First-principles data

| Crystal | Symmetry | Method | Mean distance from the K site to its first shell of neighbours [Å] |
|---|---|---|---|
| Fr<sub>2</sub>K<sub>3</sub>I<sub>2</sub>Br<sub>3</sub> | C2/m, #12 | DFT-r2SCAN | 3.370 |